DFT results

| crystal | symmetry | system | theory | remark | result |
|---|---|---|---|---|---|
| gas-phase proton-transfer reaction TaCl₃I₂ + HI → TaCl₂I₃ + HCl | - | - | ωB97M-V//ωB97X-D3(BJ) | this method missed its lab check on transition metals' reaction enthalpies | H(products) − H(reactants) at 298 K 16.0 kJ/mol; ΔG of reaction at 100 °C and 1 bar 21.0 kJ/mol; ΔG of reaction at 200 °C and 1 bar 22.5 kJ/mol; ΔG of reaction at 300 °C and 1 bar 24.0 kJ/mol; ΔG of reaction at 400 °C and 1 bar 25.6 kJ/mol |
| pristine monoclinic HfO₂(001) | - | surface Hf atom (bonded to 5 O, and to F of the adsorbate; 0.9 Å below the adsorbate-free surface's top heavy atom; Hf-O 2.01 to 2.19 Å, Hf-adsorbate F 2.12 Å) beside reacted hexafluorobutadiene (split into C4F4 (on Hf and O) and 2 × F (on Hf)), coverage = 0.95/nm2 | HSE06 ΔSCF on r2SCAN+rVV10 geometries | its lab check passed, but had no case like this; the surface is metastable, as it has a lower form; other products may be lower; less sure for a transition metal in a compound | Hf 4f7/2 core-level shift with respect to the substrate line -0.32 eV |
| interstitial O near the interface of SiO2 on Si(001) (model 3) | - | 0.1 Å into the Si from interface 1, bonded to 2 Si at charge 0, bonded to 2 Si at charge -2, Fermi level at the VBM of Si, against O2 molecules | r²SCAN | one site in one model; not checked against measurements | formation energy, charge state 0 -4.06 eV |
| monoclinic zirconium dioxide | - | F dopant on an O site adjacent to a Ti dopant on a Zr site, charge 0, spin 1/2, on the O site with 3 Zr at a mean 2.09 Å, about C1 symmetry, nucleus: Zr with 7 O at 2.07 to 2.26 Å, 3.41 Å from the atom with the most spin | DD-PBE0 on HSE06 geometries | - | spin density integrated over the atom's Voronoi cell 0.004 electrons |
| alpha-quartz silicon dioxide | P3₂21 | Ge dopant on a Si site adjacent to Li in an interstitial position, in the q = -1 charge state | r²SCAN | such values missed their lab check | initial-state Si 2p core-level binding energy shift relative to the pristine crystal for an atom 4.3 Å from the defect center -0.43 eV; initial-state O 1s core-level binding energy shift relative to the pristine crystal for an atom 4.3 Å from the defect center -0.65 eV; O 1s binding-energy shift from the defect-free crystal in the initial-state approximation (average of 2 atoms 4.6 Å from the defect center) -1.31 eV |
| O vacancy decorated with 2 H atoms in the interfacial region of orthorhombic Hf₀.₅Zr₀.₅O₂(100) on amorphous SiO₂ | - | within orthorhombic-phase Hf₀.₅Zr₀.₅O₂ at a distance of 5.9 Å from interface 1 | HSE06 | one site in one model; not checked against measurements | energy required to remove 2 H as free atoms, with the charge staying at +2 4.87 eV; energy required to remove 2 H as free atoms, with the charge staying at +1 3.77 eV; energy required to remove 2 H as free atoms, with the charge staying at 0 5.74 eV; energy required to remove 2 H as free atoms, with the charge staying at -1 5.89 eV; binding energy (positive if bound) relative to 2 free H atoms (Fermi level at mid-gap of orthorhombic Hf0.5Zr0.5O2) 4.87 eV; binding energy (positive if bound) relative to 2 free H atoms (Fermi level at the CBM of orthorhombic Hf0.5Zr0.5O2) 5.93 eV |
| one Bi adatom on free-standing monolayer 1H-MoS₂ with one Mo replaced by Re | - | - | r2SCAN+rVV10 | not checked against measurements; assumes that the spin changes freely | energy barrier for passing through the monolayer from its lowest-energy site 6.83 eV |
| (110) surface of tungsten with a 2×1 superstructure of oxygen in threefold hollows at half-monolayer coverage | - | O atom (bonded to 3 W of the surface; one of 2 alike) of reacted RuO4 (split into O2Ru (on W) and 2 × O (on W)), coverage = 0.88/nm2 | r2SCAN ΔSCF on r2SCAN+rVV10 geometries | not checked against measurements; other products may be lower | BE(O 1s) + Φ(adsorbate-free surface) − BE(O 1s, O bonded to Ru in RuO₄ gas) -4.06 eV; O 1s BE shift, initial-state part (adsorbate-free surface WF added, reference: O bonded to Ru in gas-phase RuO₄) -1.23 eV; O 1s BE shift due to final-state effects, referenced to O bound to Ru in RuO₄ vapor (WF of the adsorbate-free surface added to the BE) -2.83 eV |
| beta-silicon nitride | - | C dopant on a Si site adjacent to a Hf dopant on a Si site, charge -2, atom: Hf with 5 N at 2.02 to 2.29 Å, part of the defect | PBEsol ΔSCF on r2SCAN geometries | such values missed their lab check, which had only other elements; the frozen core may make Hf's shifts 10 to 20% too large | Hf 4f XPS chemical shift vs. Hf on the Si site (q = 0) -0.23 eV |
| C on O's site with added H near the interface of amorphous SiO2 on amorphous InGaZnO4 (model 2) | - | 1.9 Å into the amorphous InGaZnO4 from interface 1 | HISS | one site in one model; one charge is only metastable; the glass itself may hold the carrier; the passivant doesn't stay bonded at the defect; includes a wider rearrangement of the stack; an unsure charge correction; its depth differs with its charge; the same calculation in HSE06 missed its lab check | (+7/+5) charge transition level above the a-InGaZnO₄ VBM 3.76 eV |
| zinc-blende SiGe | F-43m | vacancy of Ge next to interstitial O, an ordered alloy, net spin 0 μB at charge 0 and 1 μB at charge -1, in a metastable form at charge -1 | HISS | - | mass-weighted structural difference ΔQ = (Σ mi ΔR_i²)^½ between charge states 0 and -1 3.19 amu^½ Å; peak atomic displacement for the 0/-1 charge-state pair 0.21 Å |
| ligand-exchange pathway from Ti(C₂H₅)F₃ + Zn(C₂H₅)₂ to Ti(C₂H₅)₂F₂ + Zn(C₂H₅)F in the gas phase | - | - | ωB97X-D3(BJ) | - | new Ti–C bond length in the first product 2.05 Å; Ti-C Mayer BO (bond formed, product 1) 1.07; partial atomic charge (Hirshfeld) on Ti in product 1 0.63 e; interatomic distance R(Zn-F) of the newly created bond in the second product 1.76 Å; MBO(Zn–F) for the new bond in the second product 0.79; charge on the zinc centre in the second product by Hirshfeld partitioning 0.56 e |
| cleavage of adsorbed SiH₃Cl to adsorbed SiH₂Cl plus adsorbed H on Ni/Si-terminated NiSi(111) precovered to 1.9 dmap per nm² | - | 1.54 nm² cell, dmap: 1-dimethylamino-2-propoxide | optB88-vdW//rev-vdW-DF2 | the same calculation in rev-vdW-DF2 missed its lab check on clean surfaces' barriers; the layer has a lower arrangement that the search missed; it binds differently on the clean surface; the clean surface's cell may differ in width; the clean surface's value is doubtful | ETS(covered) − ETS(clean), both relative to the gas phase -0.36 eV |
| near-interface O vacancy with incorporated N in the Al₂O₃/Ge(001) stack | - | d = 0.4 Å from interface 1 (upper Ge(001)/a-Al₂O₃ interface) into amorphous Al₂O₃ | HSE06 | one site in one model | total spin magnetization in charge state +1 0.00 μ_B; length of the shortest bond formed by the N atom, with Ge, charge state +1 1.809 Å; IAO charge on the nitrogen atom (q = +1) -0.95 e |
| a-GaZnO (Ga:Zn = 1:5) | - | O atom (of those within 4 Å) whose 1s level changes most at interstitial H (charge -1) | HSE06 on r2SCAN geometries | such values missed their lab check; a learned potential made the glass; some sites include a lasting rearrangement of the glass; most sites probably have a lower form | mean magnitude of the nuclear quadrupole coupling constant C_Q of ¹⁷O over the 9 sites bonded to 4 Zn 2.91 MHz |
| cadmium telluride | - | Ag dopant on a Cd site adjacent to a Na dopant on a Cd site, charge 0, Cs symmetry, local vibrational mode: the 2nd highest of 4 found about its light atoms, mostly of atoms other than the defect's Na | HSE06 at r2SCAN's lattice | may lie within the host's longitudinal optical band | harmonic mode frequency ω (64-site supercell, Brillouin zone sampled at one point) 179 cm-1 |